Calculated properties

| Compound | Theory | Remark | ΔG<sub>ads</sub> (harmonic approximation, 200 °C, 10 Pa) [eV] | ΔG<sub>ads</sub> (harmonic approximation, 300 °C, 10 Pa) [eV] | ΔG<sub>ads</sub> (harmonic approximation, 400 °C, 10 Pa) [eV] |
|---|---|---|---|---|---|
| MoBr<sub>4</sub>(ads) on Si-terminated MoSi<sub>2</sub>(112), tetragonal phase | rev-vdW-DF2 | this method missed its lab check on binding energies | -1.56 | -1.28 | -1.00 |
| CH<sub>3</sub>N(CH<sub>3</sub>)CH<sub>2</sub>C(CH<sub>3</sub>)O* on Cu(111) | optB88-vdW//rev-vdW-DF2 | the same calculation in rev-vdW-DF2 missed its lab check on binding energies | 0.39 | 0.67 | 0.94 |
| MoO2I adsorbed on Mo(321) | r²SCAN+rVV10//rev-vdW-DF2 | the same calculation in rev-vdW-DF2 missed its lab check on binding energies; some starts fell apart, so it may be short-lived | -5.91 | -5.61 | -5.31 |
| Al(CH3)BrCl adsorbed on Al-terminated γ-TiAl(110) | r²SCAN+rVV10//rev-vdW-DF2 | the same calculation in rev-vdW-DF2 missed its lab check on binding energies; the slab's lower magnetic state isn't used | -0.55 | -0.28 | -0.02 |
| cyclo[CH(SiCl3)CHCHCHCH] adsorbed on Ru/Si-terminated CsCl-type RuSi(110) | r²SCAN+rVV10//rev-vdW-DF2 | the same calculation in rev-vdW-DF2 missed its lab check on binding energies | -0.04 | 0.26 | 0.56 |
| atomic F adsorbed on Si-terminated NiSi2(111) | rev-vdW-DF2 | this method missed its lab check on binding energies | -4.40 | -4.19 | -3.98 |
| cyclo[C(CHCH<sub>3</sub>)CHCHCHCH](ads) on Rh(211) | r²SCAN+rVV10//rev-vdW-DF2 | the same calculation in rev-vdW-DF2 missed its lab check on binding energies; the slab's lower magnetic state isn't used | -2.74 | -2.44 | -2.14 |
| Al(N(CH3)2)3 adsorbed on Al/Co-terminated CoAl(110) | rev-vdW-DF2 | this method missed its lab check on binding energies | -1.07 | -0.77 | -0.47 |
| N<sub>2</sub> on Al-terminated RuAl(100) | rev-vdW-DF2 | this method missed its lab check on binding energies | 0.53 | 0.79 | 1.04 |
| TiBr3 adsorbed on N/Ti-terminated TiN(100) | optB88-vdW//rev-vdW-DF2 | the same calculation in rev-vdW-DF2 missed its lab check on binding energies | -2.03 | -1.75 | -1.47 |
| Al(CH<sub>3</sub>)Cl<sub>2</sub>* on W(110) | r²SCAN+rVV10//rev-vdW-DF2 | the same calculation in rev-vdW-DF2 missed its lab check on binding energies; some starts fell apart, so it may be short-lived | -1.36 | -1.10 | -0.84 |
| IrH(PF3)4 adsorbed on Al/Ir-terminated IrAl(110) | optB88-vdW//rev-vdW-DF2 | the same calculation in rev-vdW-DF2 missed its lab check on binding energies | 0.62 | 0.90 | 1.17 |
| Cl_ad on the Hf/N-terminated (100) facet of HfN | rev-vdW-DF2 | this method missed its lab check on binding energies; the program warned about an electronic state | -3.79 | -3.59 | -3.40 |
| Ti(N(CH3)2)4 adsorbed on Si-terminated C54-TiSi2(111) | rev-vdW-DF2 | this method missed its lab check on binding energies | 0.04 | 0.41 | 0.78 |
| Mo(C6H6)2 adsorbed on Mo/N-terminated β-Mo2N(001) | optB88-vdW//rev-vdW-DF2 | the same calculation in rev-vdW-DF2 missed its lab check on binding energies | -0.41 | -0.13 | 0.13 |
| cyclo-[CH(CH<sub>2</sub>CH<sub>3</sub>)CH<sub>2</sub>CH<sub>2</sub>CH<sub>2</sub>CH<sub>2</sub>] on Si-terminated CoSi<sub>2</sub>(111) | rev-vdW-DF2 | this method missed its lab check on binding energies | 0.72 | 0.97 | 1.22 |
| Zn(C<sub>2</sub>H<sub>5</sub>)F* on Ir(111) | r²SCAN+rVV10//rev-vdW-DF2 | the same calculation in rev-vdW-DF2 missed its lab check on binding energies; some starts fell apart, so it may be short-lived | -0.58 | -0.34 | -0.11 |
| HN(CH<sub>3</sub>)<sub>2</sub> on the Co/Si-terminated (100) surface of CoSi | RPBE//rev-vdW-DF2 | the same calculation in rev-vdW-DF2 missed its lab check on binding energies | 0.67 | 0.93 | 1.18 |
| cyclo[CH<sub>2</sub>CH<sub>2</sub>CH<sub>2</sub>CH<sub>2</sub>CH<sub>2</sub>CH<sub>2</sub>CHCH] adsorbate on IrSi(011) with Si termination (axes b < a < c) | r²SCAN+rVV10//rev-vdW-DF2 | the same calculation in rev-vdW-DF2 missed its lab check on binding energies | -0.30 | -0.01 | 0.28 |
| SiH<sub>3</sub>I adsorption on Si-terminated MnP-type RhSi(011), axes ordered b < a < c | rev-vdW-DF2 | this method missed its lab check on binding energies; a pose with a barely broken bond is lower; some starts fell apart, so it may be short-lived | 0.43 | 0.68 | 0.94 |
| SiCl3CH3 adsorbed on Si-terminated HfSi(210) (axes b < c < a) | rev-vdW-DF2 | this method missed its lab check on binding energies | 0.52 | 0.76 | 1.00 |
| cyclo[CH(CH(CH3)2)CH2CH2CH(CH3)CH2CH2] adsorbed on Ru(10-15) | r²SCAN+rVV10//rev-vdW-DF2 | the same calculation in rev-vdW-DF2 missed its lab check on binding energies | -0.47 | -0.20 | 0.07 |
| MoO<sub>2</sub>I on Si-terminated Mo<sub>3</sub>Si(110) | RPBE//rev-vdW-DF2 | the same calculation in rev-vdW-DF2 missed its lab check on binding energies | -1.57 | -1.26 | -0.95 |
| adsorbed HI on Al-terminated θ-CuAl<sub>2</sub>(001) | rev-vdW-DF2 | this method missed its lab check on binding energies; some starts fell apart, so it may be short-lived | 0.71 | 0.92 | 1.13 |
| Al(C2H5)I2 adsorbed on Al/Sc-terminated Al3Sc(111) | RPBE//rev-vdW-DF2 | the same calculation in rev-vdW-DF2 missed its lab check on binding energies; some starts fell apart, so it may be short-lived | 0.30 | 0.58 | 0.86 |
| Al(CH<sub>3</sub>)<sub>2</sub>I on Al-terminated Al<sub>3</sub>Ti(110) | rev-vdW-DF2 | this method missed its lab check on binding energies; an adsorbate has partly split; some starts fell apart, so it may be short-lived | 0.05 | 0.33 | 0.60 |
| CH<sub>3</sub>CN on the Ni/Si-terminated (111) surface of NiSi | RPBE//rev-vdW-DF2 | the same calculation in rev-vdW-DF2 missed its lab check on binding energies | 0.48 | 0.75 | 1.03 |
| SiHCl<sub>3</sub> on Si-terminated TaSi<sub>2</sub>(10-12) | rev-vdW-DF2 | this method missed its lab check on binding energies; some starts fell apart, so it may be short-lived | 0.79 | 1.02 | 1.25 |
| cyclo[CH(CH<sub>2</sub>CH<sub>3</sub>)CH<sub>2</sub>CH<sub>2</sub>CH<sub>2</sub>CH<sub>2</sub>](ads) on Co(0001) | optB88-vdW//rev-vdW-DF2 | the same calculation in rev-vdW-DF2 missed its lab check on binding energies | 0.35 | 0.61 | 0.86 |
| ScCp2Cl adsorbed on Sc/Si-terminated ScSi(010) (axes c < a < b) | RPBE//rev-vdW-DF2 | the same calculation in rev-vdW-DF2 missed its lab check on binding energies | 0.75 | 1.04 | 1.33 |
| SiH<sub>3</sub>CH<sub>3</sub> adspecies on the Si-terminated (011) surface of PtSi (cell axes b < a < c) | rev-vdW-DF2 | this method missed its lab check on binding energies | 0.74 | 0.95 | 1.15 |
| HCl on Al-terminated Al<sub>3</sub>Ta(110) | optB88-vdW//rev-vdW-DF2 | the same calculation in rev-vdW-DF2 missed its lab check on binding energies | 0.64 | 0.83 | 1.02 |